Computed values

TiFeLa₂O₆ (P4/mmm, no. 123), at 1.5 GPa; PBE; total magnetic moment per atom: 0.3 μB per atom